DFT results

- bare α-Al2O3(0001), C atom (in CH3Ga; bonded to 3 H and Ga) of reacted GaMe3 (split into CH3Ga (on O) and 2 × CH3 (on Al)), coverage 0.73 per nm²: HSE06 ΔSCF on r²SCAN+rVV10 geometries (remark: not checked against measurements; other products may be lower) C 1s core-level shift (CLS) referenced to C with 3 H and one Ga as bonded neighbors in the free TMGa molecule -0.48 eV
- gas-phase dissociative electron attachment e⁻ + MoCp(allyl) → Mo(allyl)⁻ + Cp: B2GP-PLYP-D3(BJ)//ωB97X-D3(BJ) (remark: not checked against measurements; a ground state's spin is unsure) thermochemical threshold E$_{th}$(0 K) 3.83 eV
- Ir(cyclo[C(CHCH3)CHCHCHCH])(chd) adsorbed on Ir(211), chd: 1,3-cyclohexadiene: rev-vdW-DF2 (remark: this method missed its lab check) formation energy E$_{f}$ with respect to solid iridium and gaseous CH$_{4}$ and H$_{2}$ 8.82 eV
- hydroxylated monoclinic HfO2(-111), with 2.3 terminal OH and 2.3 bridging OH per nm², surface O atom (bonded to H and Hf, and to Si of the adsorbate; donating an H bond to O; 0.1 Å below the adsorbate-free surface's top heavy atom) beside intact adsorbed Si2Cl6, coverage 0.76 per nm²: r²SCAN+rVV10 (remark: partly dissociated, with a bond stretched by over 18%; at best metastable, as a reacted form is lower) d(O–H) 0.97 Å, d(O–Hf) 2.33 Å, oxygen–silicon bond distance to the adsorbate 1.72 Å, donated H-bond length (H···O) 1.99 Å
- hafnium(III) nitride (HfN) (Fm-3m), gold diffusion via vacancies, at a Hf lattice site with a paired Hf vacancy, rich limits bounded by the pure elements or by spontaneously forming vacancies, no competing compounds included: RPBE on r²SCAN geometries (remark: the same calculation in r2SCAN missed its lab check; diffusion in real samples may be far faster) Hf-rich activation energy for diffusion via equilibrium vacancies 3.68 eV, N-rich activation energy for diffusion via equilibrium vacancies 2.92 eV
- atomic S on the Al-terminated θ-CuAl2(001) surface, 1.4 S atoms/nm², most stable site: RPBE on rescaled rev-vdW-DF2 geometries (remark: the same calculation in rev-vdW-DF2 missed its lab check on pure metals) ΔE_S = E(S*) − E(*) − [E(H$_{2}$S, gas) − E(H$_{2}$, gas)] -1.88 eV
- the reaction SiH2Cl* → SiH2* + Cl* on Si-terminated IrSi(011) (axes b < a < c): r²SCAN+rVV10//rev-vdW-DF2 (remark: not checked against measurements) ΔE of reaction with adsorbates at infinite separation -0.37 eV
- AlCl3 on clean tetragonal SrTiO3(001) with an outermost TiO2 layer, molecularly adsorbed at 0.83 per nm²: HSE06-D3//r²SCAN+rVV10 (remark: not checked against measurements; partly dissociated, with a bond stretched by over 18%; the real surface's reconstruction is left out; counts from the monomer, though the vapour can be largely dimers) E$_{ads}$ (negative for stable adsorption) -4.42 eV
- the gas-phase dissociative electron attachment e⁻ + Mo(NtBu)F2 → Mo(NtBu)F + F⁻: ωB97M-V//ωB97X-D3(BJ) (remark: not checked against measurements) thermochemical threshold E$_{th}$(0 K) 2.03 eV
- gaseous GeMe3(OCH2CF3), name: trimethyl(2,2,2-trifluoroethoxy)germane: ωB97M-V//ωB97X-D3(BJ) (remark: not checked against measurements; the ion is at best metastable) VDE of the anion 1.42 eV
- GeH(GeH$_{3}$)(SiH$_{3}$)-SiH$_{3}$ + H$_{2}$O$_{2}$ reaction in water (Ge–Si bond oxidation, cluster model of SiGe), 3 more waters included explicitly, 1 mol dm⁻³ etchant, oxidation proceeds stepwise: ωB97M-V/C-PCM//B3LYP-D4 (remark: this method missed its lab check; no saddle was found, so a constrained structure stands in for it) Gibbs energy of the first transition state relative to the separated reactants (Si-O forms, Ge-Si breaks and 2 H transfers, 25 °C) 119.0 kJ/mol
- CH$_{3}$C(C)CO on Ru(0001): rev-vdW-DF2 smallest bond length between C of the adsorbate and Ru of the surface 2.00 Å, smallest bond length between O of the adsorbate and Ru of the surface 2.12 Å, length of the longest C-C bond within the adsorbed species 1.50 Å, d(C–H) in the adsorbate 1.10 Å, d(C–O) in the adsorbate 1.31 Å
- gas-phase dissociative ionization e⁻ + BHEt2 → BHEt⁺ + C2H5 + 2 e⁻: CCSD(T)//ωB97X-D3(BJ) (remark: not checked against measurements) thermochemical threshold E$_{th}$(0 K) 11.14 eV
- anatase TiO2 with 1 Al for Ti and 1 F for O in 8 formula units, lowest arrangement found, stress-free: r²SCAN+rVV10 (remark: this method missed its lab check; these methods wrongly put other TiO2 phases below rutile) energy difference ΔE relative to the rutile structure 28.5 meV per formula unit
- the reaction HCl* → Cl* + H* on Co/Si-terminated CoSi(100) precovered with 8.5 Cl per nm², 1.17 nm² cell: rev-vdW-DF2 (remark: the surface itself rearranges) d$_{TS}$(Cl-H), breaking bond 1.56 Å, absolute value of the transition-state imaginary frequency, frozen slab 648 cm-1, net charge on the adsorbate at the saddle point (Bader partitioning) -0.23 e, ΔE$_{ZPE}$‡ for the forward reaction -0.07 eV
- amorphous InGaZnO4 of low density (4.75 g/cm³), Zn atom (bonded to 4 O; 2.36 Å from the defect) at interstitial H (charge -1; as H on metal; nearest metals Ga at 1.6 Å, Zn at 2.4 Å, Ga at 3.3 Å, Zn at 3.4 Å and Zn at 3.5 Å): LAK on r²SCAN geometries (remark: such values missed their lab check; a learned potential made the glass; usually not the lowest form at this charge) ⁶⁷Zn quadrupole coupling C_Q (eQV_zz/h) -28.0 MHz
- a shorted capacitor of polar (Pca21) Hf0.5Zr0.5O2 (001) between Ta-ended TaN(111) electrodes, 6 cation planes thick, ordered alloy, rock-salt TaN strained to fit the film, abrupt single-domain model, polarization counted from cubic fluorite: r²SCAN+rVV10 (remark: not checked against measurements) lower principal misfit strain in the electrode fitted to the film (+ tensile, − compressive) -2.6 %, maximum principal strain of the electrode matched to the film (tensile positive) -2.4 %
- gaseous Ga(EtCp)Me2, name: (ethylcyclopentadienyl)dimethylgallium: ωB97M-V without VV10//ωB97X-D3(BJ) net dipole moment 0.78 D
- amorphous In-Ga-Zn-O (In:Ga:Zn = 3:1:2), O atom (bonded to 3 In and 1 Zn; 2.70 Å from the defect) at interstitial H (charge -1; as H on metal; nearest metals Zn at 1.8 Å, In at 1.8 Å, Ga at 2.3 Å, Zn at 2.6 Å and In at 3.5 Å): LAK on r²SCAN geometries (remark: such values missed their lab check; a learned potential made the glass; usually not the lowest form at this charge) ¹⁷O quadrupole coupling constant (C_Q) -1.85 MHz
- one Pd atom on free-standing monolayer 1T-TiS2 with one S vacancy in the upper face: r²SCAN+rVV10 (remark: this method missed its lab check) binding energy at the most stable site, relative to the free atom (positive = bound) 3.54 eV, E$_{TS}$ − E$_{free}$ atom for penetration through the sheet -2.43 eV, relative energy of the deepest site (zero: Pd atom in its bulk) 0.90 eV, energy of the penetration transition state referenced to bulk Pd 2.01 eV, energy at the most stable site relative to an adatom on the pristine sheet 0.15 eV, energy difference between the penetration transition state and an adatom on the pristine sheet, positive if the transition state is higher 1.26 eV
- Rh(CH$_{3}$)(PF$_{3}$)$_{2}$* + H* → Rh(PF$_{3}$)$_{2}$* + CH$_{4}$* on Rh(211): rev-vdW-DF2 (remark: the barrier may be far too high, as the path may not begin at the reactant's lowest pose) d$_{TS}$(Rh-C), breaking bond 2.29 Å, forming C-H bond distance at the TS 1.57 Å, absolute value of the transition-state imaginary frequency, frozen slab 1024 cm-1, net charge on the adsorbate at the saddle point (Bader partitioning) -0.22 e, ΔE$_{ZPE}$‡ for the forward reaction 0.03 eV
- amorphous In-Ga-Zn-O (In:Ga:Zn = 4:2:3), O atom (neighbours Ga at 1.82 Å (which has 4 O), Ga at 1.85 Å (4 O), In at 2.07 Å (5 O); 2.33 Å from the defect) at an O vacancy (charge +2; the missing O was bonded to 2 In, 1 Ga and 1 Zn; nearest metals Ga at 2.0 Å, In at 2.1 Å, In at 2.5 Å, Zn at 2.6 Å and Zn at 3.2 Å), 1 eV smearing, energy calibration from the experimental ZnO peak position: r²SCAN with a full core hole (remark: such values missed their lab check; a learned potential made the glass) E$_{onset}$ (O K-edge, σ = 0.25 Mb) 532.46 eV, center of gravity of the O K-edge absorption from 528 to 548 eV 539.00 eV, O K-edge NEXAFS peak energy (sole peak) 534.9 eV
- polar Pca2₁ phase of Hf$_{0.5}$Zr$_{0.5}$O$_{2}$ with 3.12 cat.% Mg and compensating vacancies on 1.56% of O sites, uniform cation-plane-crossing switching path through Pbcm (oxygen crosses), (001) film, ε$_{biax}$ = +2%, one quasirandom Zr$_{16}$Hf$_{15}$MgO$_{63}$ cell: LDA (remark: the same calculation in r2SCAN+rVV10 missed its lab check; real films switch at far lower fields) intrinsic coercive field for forward switching, from the steepest slope of the energy path 15.2 MV/cm, theoretical intrinsic coercivity from the steepest slope of the polarization-reversal path, backward 15.2 MV/cm
- amorphous In-Ga-Zn-O (In:Ga:Zn = 2:1:1), O atom (bonded to 2 In, 1 Ga and 1 Zn at 1.86 to 2.53 Å), defect-free, melt-quenched sample 6: HSE06 on r²SCAN geometries (remark: such values missed their lab check; a learned potential made the glass) ¹⁷O quadrupole coupling constant (C_Q) -2.45 MHz